Computed values

At the HSE06+D3(BJ) + transition-state theory with a kT/h prefactor level, a regular Al-Sn bond near the interface of amorphous Al2O3 on SnO(001) (0.7 Å into the SnO from interface 1, total charge 0, reaction: Al-Sn + H2 → Al-H + H-Sn) (remark: one path at one site in one model; the reactants have a lower arrangement; not checked against measurements) shows a decadic logarithm of the forward rate constant in 1/s, corrected for zero-point energy, at 125 °C of -20.6 and a decadic logarithm of the forward rate constant in 1/s, corrected for zero-point energy, at 400 °C of -6.7.
According to r²SCAN+rVV10 + transition-state theory with a kT/h prefactor, a threefold-coordinated Si atom with one dangling bond and three Si neighbours, near the interface between Si<sub>2</sub>N<sub>2</sub>O and Si(001) (1.0 Å into the Si from interface 2, total charge 0, reaction: Si-H + HF → Si-F + H2) (remark: one path at one site in one model; the bonds that change differ from those named; not checked against measurements) has a decadic logarithm of the forward rate constant in 1/s, corrected for zero-point energy, at 125 °C of -5.4, a decadic logarithm of the forward rate constant in 1/s, corrected for zero-point energy, at 400 °C of 2.3, a decadic logarithm of the ZPVE-corrected rate constant of the reverse reaction in s⁻¹ at 125 °C of -13.2 and a decadic logarithm of the ZPVE-corrected rate constant of the reverse reaction in s⁻¹ at 400 °C of -2.3.